Crystal & Symmetry & Case & Method & Remark & Result \\
\hline
cadmium mercury zinc sulfide (Cd2Hg3ZnS6) & P3m1, #156 & S-site As (site 5 of 6), 1 out of 24 & r2SCAN+D4 & doubtful: the moment doesn't fit the electron count, so bands are partly filled on this k-mesh & net spin magnetization integrated over the cell 0.746 Bohr magnetons; largest local spin magnetic moment μ_spin 0.234 Bohr magnetons \\
Sc5Ga2N7 & C2/m & (001) surface, 13.7 Å film & TASK & - & electron affinity χ 1.37 eV \\
molybdenum niobium vanadium selenide (Mo2NbVSe8) & Pmm2, #25 & - & HSE06+D3(BJ) & - & atomic volume 19.2 A^3/atom \\
MoPt4 & I4/m & - & r²SCAN & - & DOS near EF (about ±0.4 eV) 0.859 states/eV per atom \\
ZnInLaTe2Se & Pm, #6 & - & GGA-PBEsol & - & enthalpy of formation -0.84 eV atom⁻¹ \\
Ti3AgS6 & R-3 & (11-20) surface, 5.8 Å film & HSE & doubtful & computed lowest direct band-gap energy E_dir 0.203 eV \\
SbSeCl & P21/m, #11 & two-dimensional (2D) nanosheet, 1L & EV93 & - & CBM effective mass 0.32 mₑ \\
benitoite-type BaSi4O9 & - & Si-site Pt (6-fold site), 1 out of 8 & GGA-PBEsol & - & substitution energy E_sub 7.22 eV \\
intermetallic Ru2CoNi3Al6 & P3m1, #156 & neutral vacancy on the Ni sublattice (site 1 of 3), 36-atom supercell & vdW-DF2 & - & DOS near EF (about ±0.4 eV) 0.434 states/eV per atom \\
intermetallic TaNb3Pd8 & Immm, #71 & - & PET-OMAD-S (machine-learned potential) & - & max. Γ phonon freq. (computed cell) 215.2 cm^-1 \\
zirconium germanide (Zr5Ge3) & P63/mcm, #193 & - & LAK & - & DOS near EF (about ±0.4 eV) 0.458 states/eV per atom \\
V2LaSi2C & P4/mmm, #123 & neutral Si interstitial, 24-atom supercell & r²SCAN & - & DOS near EF (about ±0.4 eV) 0.583 states/eV per atom \\